single oxygen vacancy near the interface between (100)-oriented orthorhombic HfO2 and the amorphous SiO2 beneath it, 0.7 Å beyond interface 1, inside orthorhombic HfO2 by HSE06 (remark: one site in one model; shallow levels aren't counted; a lower state of another sort isn't counted) -> lowest-formation-energy charge state at the VBM of orthorhombic HfO2 2 e, lowest-energy charge state with the Fermi level at the conduction-band minimum of orthorhombic HfO2 0.00 e